At the GW (G₀W₀@PBE) level, B1 CaSe (ε_biax = +2.4% in the (001) plane) shows a calculated E_gap of 3.68 eV. When unstrained CaSe (NaCl structure, Fm-3m) is measured, the band gap is 3.85 eV (2 K, indirect, X-Gamma).
According to PBEsol, rock-salt MgS (space group Fm-3m) (+3% shear strain between [110] and [001]) has a calculated E_gap of 2.57 eV.
According to HSE06@PBE, cubic CdS (space group F-43m) ((001)-plane biaxial strain: -3.6%, cell clamped out of plane) has a calculated E_gap of 2.16 eV. Experimentally, unstrained CdS (sphalerite, F-43m) has a band gap of 2.4 eV.
At the PBEsol level, ordered CuI₀.₅Cl₀.₅ (space group P-4m2) shows a calculated E_gap of 0.71 eV.
According to optB88-vdW, D022-Ga₃Ti has a calculated E_gap of 0.00 eV. Experiment gives it a band gap of 0 eV (tetragonal, a metal, no gap).
At the HSE06@PBE level, w-AlN shows a calculated E_gap of 5.52 eV. In experiments on AlN (P63mc), the band gap is 6.1 eV.
At the PBEsol level, B11 TiAg (space group P4/nmm) (+3% biaxial strain in the (001) plane, other dimensions held) shows a calculated E_gap of 0.00 eV.
At the GW (G₀W₀@LDA) level, t-O₂Zr (+3% uniaxial strain parallel to [110]) shows a calculated E_gap of 5.42 eV. As measured, unstrained O2Zr (tetragonal, P42/nmc) has a band gap of 5.8 eV.
According to PBEsol, AuSn₃ (space group Pm-3m) (lattice fixed to that of AuCu₃) has a calculated E_gap of 0.00 eV.
According to HSE06@PBE, InAl2P3 (space group Imm2) (on the lattice of GaAl2P3) has a calculated E_gap of 2.10 eV.
According to HSE06@PBE, NaCl-type INa (pressure: 1.5 GPa) has a calculated E_gap of 4.90 eV. Experiment gives INa (Fm-3m) at ambient pressure a band gap of 5.9 eV.
At the GW (G₀W₀@PBE) level, KO₃Ta (space group Pm-3m) (pressure: 2 GPa) shows a calculated E_gap of 3.31 eV. Measurements on KO3Ta (perovskite, Pm-3m) at ambient pressure find a band gap of 3.5 eV.